Calculated properties

formula  space group  case  theory  remark  result  experimental value
Sn$_2$Ir$_3$Ti$_2$  R3m  (11$\bar{2}$0) slab, d$_{slab}$ = 8.8 Å  DFT-HSE06  -  electronic DOS in a window of about ±0.2 eV centered on the Fermi energy 0.232 states/eV per atom  -
Pt$_4$BaSi$_4$  I4/m  (100) slab, d$_{slab}$ = 4.2 Å  BLYP  doubtful: it includes the strain energy of another functional's geometry  surface formation energy 0.79 J/m^2  -
TiW$_2$HfO$_8$  Imm2  -  DFT-r2SCAN  -  electronic DOS in a window of about ±0.4 eV centered on the Fermi energy 0.382 states/eV per atom  -
Nb  Im-3m  -  PET-OMAD-S (machine-learned potential)  -  bulk modulus 147 GPa  bulk modulus 170.3 GPa (bcc)
AgTi$_2$  I4/mmm  (100) slab, d$_{slab}$ = 7.3 Å  HSEsol  -  computed band gap E$_g$ 0.00 eV  -
Co$_6$LiGe$_6$  P6/mmm  (10$\bar{1}$1) slab, d$_{slab}$ = 7.5 Å  DFT-HSE06  -  work function φ 4.91 eV  -
NiMn$_5$S$_8$  I$\bar{4}$m2  Co$_{\mathrm{Mn}}$ (6-fold site), sublattice concentration 1/10  GAM  -  electronic DOS in a window of about ±0.4 eV centered on the Fermi energy 0.491 states/eV per atom; spin polarization near the Fermi level 39.96 %; total spin magnetic moment of the cell 13.89 Bohr magnetons; max. atomic spin moment m$_s$ 3.788 Bohr magnetons  -
Ti3GaO6  R3  -  DFT-r2SCAN  doubtful: two programs disagree under PBEsol  c-axis length 13.98 Å  -
La6GeTe5  C2/m  -  DFT-HSE06  -  computed band gap E$_g$ 0.00 eV  -
Sn$_4$AuK$_3$  Pmmn  -  DFT-HSE06  -  computed widest band gap in the vicinity of the Fermi level 0.809 eV; computed occupied-unoccupied gap 0.809 eV  -
NiCoZr$_2$Sb$_2$  I$\bar{4}$2d  -  BEEF-vdW  doubtful: it includes the strain energy of another functional's geometry  E$_{form}$ -0.63 eV/atom  -
CdI2-type hafnium diselenide  -  La$_{\mathrm{Hf}}$, sublattice concentration 1/9  r2SCAN+D3(BJ)  -  unit-cell edge length a 3.834 Å; c-axis length 6.091 Å; average bond length at the dopant site (6 nearest neighbors) 2.919 Å; per-atom volume change ΔV/V$_0$ 2.457 %  -